DFT results

Q: What does transition-state theory on r2SCAN+rVV10 give for the reaction O-H* + Mo(C6H6)2 → O-Mo(C6H6)(C6H6·H)* on methylated amorphous SiO<sub>2</sub> with 2.8 Si-CH<sub>3</sub>/nm² and 1.4 OH/nm² (model of SiOCH) (1.45 nm² cell, gas at 10 Pa) (remark: this method missed its lab check on sticking probabilities; a lower path may exist; one patch of a glass that a learned potential made; the slab may have a lower form)?
A: The Arrhenius activation energy for reaction from the adsorbed state (250 °C) is 1.34 eV, the log10 A (s⁻¹), reaction from the adsorbed state, 250 °C is 12.1, the log10[k(250 °C)/s⁻¹] for the adsorbed precursor state reacting is -0.8 and the log10(k<sub>rev</sub>/s⁻¹) at 250 °C is 2.9.